## B2AlP2As (space group P3m1), -1.2% [0001] uniaxial strain
PET-MAD-S 1.6 (machine-learned potential) results
frequency of the lowest Γ-point optical mode (negative values denote imaginary frequencies): 107.7 1/cm

## Sn2ScTaO6 (space group Fm-3m)
PBE results
calculated band gap E_g: 1.89 eV